Simulation summary

Within transition-state theory on optB88-vdW//r2SCAN+rVV10, the reaction O-H* + HfI4 → O-HfI3* + HI on Cu2O(100) with 5.6 bridging OH per nm² (a model of copper's native oxide) (1.43 nm² cell, gas at 10 Pa) (remark: r2SCAN+rVV10 missed its lab check on sticking probabilities; includes a rearrangement of the surface; with estimated vibrations) is found to have a log₁₀ of the net reaction rate per surface site (s⁻¹) at 150 °C, side reactions ignored of 0.0, a log₁₀ of the net reaction rate per surface site (s⁻¹) at 250 °C, side reactions ignored of 2.3, a log₁₀ of the net reaction rate per surface site (s⁻¹) at 350 °C, side reactions ignored of 3.3 and a log₁₀ of the net reaction rate per surface site (s⁻¹) at 450 °C, side reactions ignored of 2.8.
Within transition-state theory on rev-vdW-DF2//r2SCAN+rVV10, the reaction Hf(NMe2)4 → C8H23HfN4* + H* (by C-H scission; Hf(NMe2)4 = tetrakis(dimethylamido)hafnium) at a full inhibitor layer of CF3COOH (bound by CF3COOH → C2O2F3* + ½ H2; 6.3 per nm²), less one molecule per cell, on pristine Ru(0001) (10 Pa gas pressure, 1.57 nm² cell) (remark: not checked against measurements; assumes that the H is carried off; the adsorbed precursor is ionized, so this holds only at about one per cell; with estimated vibrations) is found to have a log₁₀ of the net reaction rate per surface site (s⁻¹) at 150 °C, side reactions ignored of -12.8, a log₁₀ of the net reaction rate per surface site (s⁻¹) at 250 °C, side reactions ignored of -11.6 and a log₁₀ of the net reaction rate per surface site (s⁻¹) at 350 °C, side reactions ignored of -10.8.
Within transition-state theory on HSE06-D3(BJ)//r2SCAN+rVV10, the reaction [C5H7O2]* + MoO2Cl2 → Cl* + [C5H7O2]MoO2Cl* at a full inhibitor layer of acetylacetone (enol) (bound by Hacac + OH* → C5H7O2* + H2O; 0.7 per nm²) on SiOCH model surface of methylated a-SiO₂ (2.8 Si-CH₃/nm², 1.4 OH/nm²) (10 Pa gas pressure, 1.45 nm² cell) (remark: not checked against measurements; from a constrained structure, not a true saddle; one patch of a glass that a learned potential made; the product can fall back, so it assumes a further step that takes 1 s; the slab may have a lower form; with estimated vibrations) is found to have a log₁₀ of the net reaction rate per surface site (s⁻¹) at 250 °C, side reactions ignored of -21.6, a log₁₀ of the net reaction rate per surface site (s⁻¹) at 400 °C, side reactions ignored of -19.8 and a log₁₀ of the net reaction rate per surface site (s⁻¹) at 550 °C, side reactions ignored of -18.6.
The reaction Hacac → acac* + H* (by O-H scission; Hacac = acetylacetone (enol)) on pristine Mo(110) (10 Pa gas pressure, 1.12 nm² cell) was studied in transition-state theory on r2SCAN+rVV10 (remark: this method missed its lab check on sticking probabilities; with estimated vibrations), where its log₁₀ of the net reaction rate per surface site (s⁻¹) at 150 °C, side reactions ignored equals 4.4, its log₁₀ of the net reaction rate per surface site (s⁻¹) at 250 °C, side reactions ignored equals 4.4, its log₁₀ of the net reaction rate per surface site (s⁻¹) at 350 °C, side reactions ignored equals 4.3 and its log₁₀ of the net reaction rate per surface site (s⁻¹) at 450 °C, side reactions ignored equals 4.3.
Within transition-state theory on optB88-vdW//r2SCAN+rVV10, the reaction C11H19O2* + H2 → Hthd + H* at a full inhibitor layer of 2,2,6,6-tetramethyl-3,5-heptanedione (enol) (bound by Hthd + NH2* → C11H19O2* + NH3; 1.7 per nm²) on amorphous Si3N4 with 4.3 NH2 and 4.3 NH per nm² (1.16 nm² cell, gas at 10 Pa) (remark: r2SCAN+rVV10 missed its lab check on layers' densities and losses; crowded by its periodic images; its edge-sharing tetrahedra may be unusually reactive; one patch of a glass that a learned potential made; the slab has a lower form) is found to have a log₁₀ of the net reaction rate per surface site (s⁻¹) at 150 °C, side reactions ignored of -22.0, a log₁₀ of the net reaction rate per surface site (s⁻¹) at 250 °C, side reactions ignored of -17.4, a log₁₀ of the net reaction rate per surface site (s⁻¹) at 350 °C, side reactions ignored of -14.3 and a log₁₀ of the net reaction rate per surface site (s⁻¹) at 450 °C, side reactions ignored of -12.0.
Within transition-state theory on rev-vdW-DF2//r2SCAN+rVV10, the reaction HfCp(NMe2)3 → C11H22HfN3* + H* (by C-H scission; HfCp(NMe2)3 = (cyclopentadienyl)tris(dimethylamido)hafnium) at a full inhibitor layer of 2,2,6,6-tetramethyl-3,5-heptanedione (enol) (bound by Hthd → C11H19O2* + ½ H2; 1.3 per nm²), less one molecule per cell, on pristine Cu(111) (10 Pa gas pressure, 1.48 nm² cell) (remark: not checked against measurements; a product has no bond to the surface, and might desorb; assumes that the H is carried off; the inhibitors move aside, over an unknown barrier; with estimated vibrations) is found to have a log₁₀ of the net reaction rate per surface site (s⁻¹) at 150 °C, side reactions ignored of 4.0, a log₁₀ of the net reaction rate per surface site (s⁻¹) at 250 °C, side reactions ignored of 3.1 and a log₁₀ of the net reaction rate per surface site (s⁻¹) at 350 °C, side reactions ignored of 2.2.
The reaction O-H* + MoCl5 → O-MoCl4* + HCl on non-crystalline TiO₂ with 4.1 surface OH groups per square nanometer (10 Pa gas pressure, 1.46 nm² cell) was studied in transition-state theory on rev-vdW-DF2//r2SCAN+rVV10 (remark: this method missed its lab check on sticking probabilities; includes a surface proton's move; one patch of a glass that a learned potential made; with estimated vibrations), where its log₁₀ of the net reaction rate per surface site (s⁻¹) at 150 °C, side reactions ignored equals 4.2, its log₁₀ of the net reaction rate per surface site (s⁻¹) at 250 °C, side reactions ignored equals 3.9, its log₁₀ of the net reaction rate per surface site (s⁻¹) at 350 °C, side reactions ignored equals 3.2 and its log₁₀ of the net reaction rate per surface site (s⁻¹) at 450 °C, side reactions ignored equals 2.6.
Within transition-state theory on optB88-vdW//r2SCAN+rVV10, the reaction C6H9* + H2O → hexyne + OH* at a full inhibitor layer of 3-hexyne (bound by hexyne → C6H9* + ½ H2; 2.8 per nm²) on clean (100)-oriented TiN surface (10 Pa gas pressure, 1.78 nm² cell) (remark: r2SCAN+rVV10 missed its lab check on layers' densities and losses; the loss may only thin the layer) is found to have a log₁₀ of the net reaction rate per surface site (s⁻¹) at 150 °C, side reactions ignored of 3.6, a log₁₀ of the net reaction rate per surface site (s⁻¹) at 250 °C, side reactions ignored of 4.7, a log₁₀ of the net reaction rate per surface site (s⁻¹) at 350 °C, side reactions ignored of 4.5 and a log₁₀ of the net reaction rate per surface site (s⁻¹) at 450 °C, side reactions ignored of 4.2.